{"compound": "the gas-phase dissociation GeCl(NH2)⁺ → Ge(NH2) + Cl⁺", "method": "ωB97M-V//ωB97X-D3(BJ)", "remark": "not checked against measurements", "fragmentation energy at 0 K [eV]": 7.66}
{"compound": "O at an interstitial site in amorphous In-Ga-Zn oxide (In:Ga:Zn = 2:1:2 at. ratio)", "system": "site forming a peroxide in charge state 0, one O bonded to Zn (2.00 Å) and In (2.14 Å), the other to Zn (1.93 Å) and In (2.27 Å)", "method": "HSE", "remark": "a learned potential made the glass; not checked against measurements, and a related check on crystals missed; the RPA puts such levels lower in energy; one site in one model", "charge-state transition level (0/2−) under the CBM [eV]": 0.35}
{"compound": "bare Ge(100), with buckled dimers (p(2×2))", "system": "reaction SiH4 → SiH3* + H*, 1.28 nm² cell", "method": "r2SCAN+rVV10", "remark": "this method missed its lab check on barriers; a lower path may exist", "activation barrier relative to the adsorbed state [eV]": 0.56, "ΔE‡ relative to the separated reactants [eV]": 0.19}
{"compound": "gaseous ZrCpF2⁻", "system": "singlet, anion of: (cyclopentadienyl)difluorozirconium", "method": "r2SCAN-D4//ωB97X-D3(BJ)", "triplet energy relative to the singlet (without ZPE) [eV]": 0.07}
{"compound": "TiSi2", "space_group": "Fddd", "system": "Ti-Si divacancy, with a the shortest axis and c the longest", "method": "r2SCAN + transition-state theory with r2SCAN vibrations", "remark": "this method missed its lab check on diffusion in compounds; a lower path may exist", "log₁₀ of the defect's own diffusivity parallel to c (cm²/s, not multiplied by defect concentration) at 300 °C": -16.0}
{"compound": "gas-phase reaction PbH4 → PbH2 + H2", "method": "CCSD(T)//PBE0-D3(BJ)", "remark": "not checked against measurements", "298 K reaction enthalpy [kJ mol⁻¹]": -22.1}
{"compound": "an O vacancy near the interface of Al2O3 on Ga-terminated GaAs(001)", "system": "1.1 Å into the amorphous Al2O3 from interface 1, the upper cation-terminated (001) face of GaAs against Al2O3, total charge +1, reaction: H in the O vacancy → the vacancy + H on a nearby anion", "method": "HISS + transition-state theory with a kT/h prefactor", "remark": "one path at one site in one model; not checked against measurements", "log10(k_f/s⁻¹) with zero-point energy correction at 125 °C": -5.4, "log10(k_f/s⁻¹) with zero-point energy correction at 400 °C": 2.3, "log10 of the ZPE-corrected reverse rate constant in s⁻¹ at 125 °C": 6.4, "log10 of the ZPE-corrected reverse rate constant in s⁻¹ at 400 °C": 9.3}
{"compound": "hydroxylated bixbyite In2O3(111), with 3.4 bridging OH per nm²", "system": "etch step HF(g) → F (on 1 In) + H (on 1 O) (HF splitting its H-F bond, starting over In and O), 1.78 nm² cell", "method": "r2SCAN+rVV10", "vacuum-referenced highest occupied eigenvalue of the slab prior to the step [eV]": -5.78, "E_LUMO − E_vac of the slab before reaction [eV]": -4.04, "outward dipole moment of the cell with the products adsorbed, relative to the unreacted surface [e Å]": -0.32}
{"compound": "polar orthorhombic (Pca21) Hf0.5Zr0.5O2 with Ce on 18.8% of the cation sites", "system": "stress-free, one quasi-random Hf13Zr13Ce6O64 cell, uniform polarization reversal with the polar and spacer layers swapping roles", "method": "r2SCAN+rVV10", "mean displacement of the anion sublattice relative to the cation sublattice [Å]": 0.507, "path-averaged effective charge of an anion [e]": -1.94}
{"compound": "C", "space_group": "Fd-3m, no. 227", "system": "Ru(C) defect, lowest-energy structure taken separately for each charge", "method": "DD-r2SCAN", "defect relaxation volume in charge state -1 at E_F = E_VBM [Å³]": 12.8, "relaxation volume for q = -1, E_F at the CBM [Å³]": 12.0, "strain derivative of the defect formation energy, dE_f/dε, for biaxial tension in the (001) plane, q = -1, E_F at the VBM [meV/%]": -670, "minimum ∂E_form/∂ε over orientations, uniaxial tension along [110] with lateral relaxation, charge state -1, Fermi level at E_v [meV/%]": -360, "formation energy change per unit tensile strain under [110] uniaxial stress, highest value over orientations, q = -1, E_F at the valence band maximum [meV/%]": -304}
{"compound": "MoPt2-type Pt2W", "system": "r2SCAN-relaxed structure, a < b < c", "method": "PBEsol + Boltzmann transport with a constant mean free path", "remark": "the same calculation in r2SCAN missed its lab check; so anisotropic that a polycrystal's value can lie far from the mean", "weak-field ordinary Hall coefficient at 295 K with the magnetic field along the a axis [×10⁻¹⁰ m³/C]": 2.48, "ordinary Hall coefficient R_0 at 295 K in a weak field parallel to b (negative for electron-like carriers) [×10⁻¹⁰ m³/C]": 0.356, "low-field ordinary R_H (295 K, H ∥ c) [×10⁻¹⁰ m³/C]": 1.73, "ordinary Hall coefficient R_0 in the weak-field limit at 295 K, averaged over directions (negative for electron-like carriers) [×10⁻¹⁰ m³/C]": 1.52}
{"compound": "gaseous Hf(NMe2)3(NEtMe)", "system": "name: tris(dimethylamido)(ethylmethylamido)hafnium", "method": "r2SCAN-D4//ωB97X-D3(BJ)", "remark": "not checked against measurements; the ion is at best metastable", "adiabatic electron affinity (EA_a) [eV]": -0.56, "anion vertical detachment energy [eV]": 0.58}
{"compound": "pristine Cu(111)", "system": "bis(ethylcyclopentadienyl)ruthenium adsorbed on a full inhibitor layer of CF3COOH (bound by CF3COOH → C2O2F3* + ½ H2; 6.1 per nm²), less one molecule per cell,, in-plane cell area 1.48 nm², pressure of the gas 10 Pa", "method": "transition-state theory on r2SCAN+rVV10", "remark": "not checked against measurements; the adsorbed precursor is ionized, so this holds only at about one per cell; with estimated vibrations", "log10 θ_eq of the intact molecule at 250 °C, neglecting reactions": -4.5}
{"compound": "Mo3Al", "space_group": "Pm-3n", "system": "W on Al's site", "method": "RPBE", "remark": "not checked against measurements", "formation energy relative to the most stable W site in the extreme Mo-rich limit, where a native defect has zero formation energy [eV]": 0.00, "formation energy relative to the most stable W site in the extreme Al-rich limit, where a native defect has zero formation energy [eV]": 2.20, "formation energy above that of the most favorable W site, for chemical potentials at the middle of their allowed range [eV]": 0.94}
{"compound": "gas-phase reaction Li(iPrCp) → Li + iPrCp", "method": "a collision-limit estimate on r2SCAN-D4//PBE0-D3(BJ)", "remark": "not checked against measurements", "log10 of an upper bound on the high-pressure rate constant in s⁻¹ at 200 °C": -18.7, "log10 of an upper bound on the high-pressure rate constant in s⁻¹ at 300 °C": -12.4, "log10 of an upper bound on the high-pressure rate constant in s⁻¹ at 400 °C": -8.0}
{"compound": "4H-SiC", "system": "Mo(C) defect, 4H, C(h) site, q = +2, Mo off-site in an interstitial-vacancy-like geometry, no phonon-carrier scattering, isotropic average", "method": "HSE06 (partly with r2SCAN force constants) + T-matrix and Boltzmann transport", "remark": "the same calculation in r2SCAN missed its lab check on dopants that give free carriers; the defect's scattering is probably a little low; from a small supercell, whose images affect the defect strongly", "defect concentration for a 10% reduction in lattice thermal conductivity at 300 K [cm^-3]": 1.5e+18, "defect concentration for a 50% reduction in lattice thermal conductivity at 300 K [cm^-3]": 2.2e+19}
{"compound": "Al self-interstitial atom diffusing along the Σ5 (310) symmetric [001] tilt grain boundary in RuAl with the CsCl structure", "method": "RPBE", "remark": "not checked against measurements; may depend on the cell's width; the defect's lowest form includes an antisite, and might come apart; a path might leave an antisite behind", "lowest activation energy for migration along the boundary minus that in the bulk [eV]": 1.38, "migration barrier in the easiest direction minus the bulk's, plus the segregation energy [eV]": -2.66}
{"compound": "TiAl3 (101) surface", "space_group": "I4/mmm, no. 139", "system": "outer planes as cut: Al/Al/Al/Ti at depths of 0.0/0.9/1.8/2.6 Å, axes: 3.8 × 3.8 × 8.6 Å", "method": "r2SCAN+rVV10//rev-vdW-DF2", "remark": "not checked against measurements", "work function Φ [eV]": 4.68}
{"compound": "RuO4 adsorbed on dried amorphous SiO2, with strained, exposed Si and 1.4 free OH per nm²", "system": "coverage 0.69 per nm², intact", "method": "r2SCAN+rVV10", "remark": "one small patch, and a learned potential made the glass; the surface is metastable, as it has a lower form", "closest bonding distance of adsorbate Ru to surface O [Å]": 2.29, "closest bonding distance of adsorbate O to surface Si [Å]": 1.75, "largest Δr(Ru–O) upon adsorption [Å]": 0.122}
{"compound": "substitutional Sn on the Ta site in amorphous TaN", "system": "averaged over the different sites", "method": "r²SCAN", "remark": "not checked against measurements; a learned potential made the glass; some hops don't start from their lowest state; only 2 sites gave a value; sites were chosen for an easy hop of the host's atom", "vacancy exchange barrier with a neighboring Ta vacancy [eV]": 1.46}
{"compound": "aqueous cleavage of the Si-F bond of Si(SiH3)3-F (a cluster model of silicon after a halogen's etch) by water (helped by F⁻)", "system": "with 3 extra explicit water molecules and 1 M etchant, via a direct route with no adduct, other than the lowest route identified", "method": "r2SCAN-D4/SMD//B3LYP-D4", "remark": "this method missed its lab check", "Gibbs energy of activation at 25 °C taken as the largest increase from the reactants or any preceding minimum [kJ mol⁻¹]": 56.0}
{"compound": "In-Ga-Zn oxide (amorphous, 3:2:1 metal atomic ratio)", "system": "O vacancy (charge +1; the missing O was bonded to 1 In and 2 Ga; nearest metals In at 2.1 Å, Ga at 2.2 Å, Ga at 2.4 Å, Ga at 3.2 Å and In at 3.8 Å)", "method": "HSE", "remark": "not checked against measurements; a learned potential made the glass", "energy relative to the average of the two neighboring charge states (positive if this form is never stable) [eV]": 0.79}
{"compound": "aqueous cleavage of the Si-H bond of Si(SiH3)(PH2)(OH)-H (a cluster model of silicon with phosphorus) by HF", "system": "with 3 extra explicit water molecules and 1 M etchant, via an associative route other than the lowest route identified", "method": "PBE0-D3(BJ)/SMD//B3LYP-D4", "remark": "this method missed its lab check; a structure keeps a stray imaginary mode", "Gibbs energy of activation at 25 °C taken as the largest increase from the reactants or any preceding minimum [kJ mol⁻¹]": 65.0}
{"compound": "Hf0.5Zr0.5O2:Mg (3.12 cat%) in the monoclinic P21/c phase with compensating V_O on 1.56% of sites", "system": "fully relaxed, single Zr16Hf15MgO63 SQS", "method": "HSE", "remark": "not checked against measurements", "calculated band gap E_g (counting any defect levels) [eV]": 5.45}
{"compound": "[Cr(H2O)6]³⁺(aq)", "system": "geometry: octahedral, multiplicity: 4", "method": "B3LYP-D4/C-PCM with 12 explicit outer waters", "average Cr–O_w bond distance [Å]": 2.000, "average number of hydrogen bonds donated to outer-sphere water molecules": 12, "avg. no. of H-bonds accepted from outer H₂O": 2.3}
{"compound": "the reaction H2O* + Cl* → HCl* + OH* on Si-terminated tetragonal MoSi2(112)", "method": "rev-vdW-DF2", "remark": "this method missed its lab check; a lower minimum lies just before the saddle; the top lies below the separated reactants or products", "activation barrier from reactants adsorbed at infinite separation [eV]": 0.27}
{"compound": "bare Cu(111) versus amorphous Si2N2O with 1.7 NH2, 3.4 OH and 3.4 NH per nm²", "system": "initial uptake of (cyclopentadienyl)tris(dimethylamido)hafnium with no inhibitor, precursor at 10 Pa", "method": "transition-state theory on optB88-vdW//r2SCAN+rVV10 (no better than guessing on published processes)", "remark": "r2SCAN+rVV10 missed its lab check on sticking probabilities; first steps on ideal surfaces, not a film's selectivity; one patch of a glass that a learned potential made; the slab has a lower form; this approach missed its lab check on selectivity; uptake on Cu(111) may be too high", "log10(R_Cu(111)/R_Si2N2O) for uptake at 150 °C": -0.1, "log10(R_Cu(111)/R_Si2N2O) for uptake at 250 °C": -0.8, "log10(R_Cu(111)/R_Si2N2O) for uptake at 350 °C": -1.6}
{"compound": "isolated neutral Sb–Hg diatomic system", "system": "lowest state found, impact parameter b = 0, vs. E_cm", "method": "scalar-relativistic LDA", "remark": "not checked against measurements", "minimum approach distance at an energy of 1000 eV [Å]": 0.770, "minimum approach distance at an energy of 3000 eV [Å]": 0.567}
{"compound": "R3m InGaZnO4 with Ti substituted for 4% of the Ga atoms (4.9×10²⁰ cm⁻³)", "system": "Ga and Zn on separate crystal planes, periodically arranged neutral dopants, cell fixed to the undoped r2SCAN one, spin-orbit interaction omitted", "method": "TASK on r2SCAN geometries", "remark": "not checked against measurements", "band velocity at E_F normalised to the undoped value after correction for band folding by the dopant array": 0.98, "spectral weight of the unfolded band at the Fermi surface [%]": 99, "proportion of the band's wavefunction weight on Ti sites at E = E_F [%]": 0.5, "projected weight of the undoped band on the atom to be replaced, at the Fermi surface [%]": 0.8}
{"compound": "wurtzite GaN with Y on 33.3% of the cation sites", "system": "(0001) film at +1% biaxial strain, one quasi-random Ga32Y16N48 cell", "method": "LDA", "remark": "the same calculation in HSE06 missed its lab check", "calculated band gap E_g (counting any defect levels) [eV]": 1.92}
{"compound": "non-crystalline In-Ga oxide of metal composition In:Ga = 1:2", "system": "hydroxyl's O at interstitial H (charge -1; with two electrons trapped on metals)", "method": "LAK ΔSCF on r2SCAN geometries", "remark": "a learned potential made the glass; without the cell's charged background, about 0.2 eV higher per unit of positive charge; some sites may ionize in a larger cell; most sites include a lasting rearrangement of the glass; most sites are probably less stable than at charge +1", "O 1s ⟨ΔE_b⟩ over 8 sites (zero at the mean O binding energy of the film without defects) [eV]": 0.88, "lowest O 1s core-level shift among 8 sites, relative to the mean O 1s binding energy of the defect-free film [eV]": 0.30, "O 1s BE shift vs. the defect-free film's O mean (highest of 8 sites) [eV]": 1.79}
{"compound": "a-HfO2 (6.7 OH/nm²)", "system": "(cyclopentadienyl)tris(dimethylamido)hafnium adsorbed on a full inhibitor layer of acetic acid (bound by AcOH + OH* → C2H3O2* + H2O; 6.7 per nm²), slab cell with a surface area of 1.19 nm²", "method": "r2SCAN+rVV10", "remark": "not checked against measurements; one patch of a glass that a learned potential made", "molecular E_ads, negative for exothermic adsorption [eV]": -0.96}